Calculated properties

Formula & Symmetry & Case & Functional & Remark & Formation energy [eV] \\
\hline
W2VReS8 & Imm2 & neutral Re-on-S antisite (site 4 of 4), 24-atom cell, from the pure elements & PBEsol & doubtful: it includes the strain energy of another functional's geometry & 6.47 \\
Ag$_{2}$MnSbSe$_{4}$ & No. 31 & neutral missing Ag atom (V$_\text{Ag}$), 32-atom cell, from the pure elements & PBEsol & - & 0.41 \\
Fe$_{2}$Pt$_{4}$Ni$_{5}$ & No. 12 & neutral missing Ni atom (V$_\text{Ni}$) (next to 3 Fe, 5 Ni and 4 Pt), 33-atom cell, from the pure elements & PBEsol & - & 1.68 \\
Mo$_{4}$S$_{7}$Te & No. 156 & neutral missing Mo atom (V$_\text{Mo}$) (site 4 of 4), 36-atom cell, from the pure elements & rVV10 & - & 3.17 \\
CdZn2S2Te & P3m1 & neutral Te vacancy, 24-atom cell, from the pure elements & r2SCAN+D3(BJ) & - & 3.29 \\
ZrFeCo2 & C2/m & neutral Co-on-Fe antisite (site 1 of 2), 36-atom cell, from the pure elements & r²SCAN & - & 0.13 \\
CoPd2Ni2 & I4/mmm & neutral Ni-on-Co antisite, 25-atom cell, from the pure elements & MACE-MPA-0 (machine-learned potential) & - & -0.10 \\
Cd$_{4}$Zn$_{4}$SSe$_{7}$ & No. 156 & neutral interstitial F (F$_\text{i}$), 48-atom cell, from the pure elements & r2SCAN+D3(BJ)-ATM & - & -1.86 \\
Pd$_{2}$AuSn & No. 123 & neutral missing Pd atom (V$_\text{Pd}$) (next to 4 Au, 4 Pd and 4 Sn), 32-atom cell, from the pure elements & r²SCAN & - & 0.88 \\
TiTaCu$_{2}$Ge$_{4}$ & No. 99 & neutral missing Ge atom (V$_\text{Ge}$) (next to 4 Ge, 2 Ta and 2 Ti), 32-atom cell, from the pure elements & AM05 & doubtful: it includes the strain energy of another functional's geometry & 1.51 \\
Ga$_{7}$P$_{2}$As$_{5}$ & No. 119 & neutral missing As atom (V$_\text{As}$) (site 2 of 3), 28-atom cell, from the pure elements & MACE-MPA-0 (machine-learned potential) & - & 2.53 \\
La2RhPtZn4 & Amm2 & neutral La vacancy (17-fold site), 32-atom cell, from the pure elements & r2SCAN+SOC & doubtful: it includes the strain energy of another functional's geometry & 3.60 \\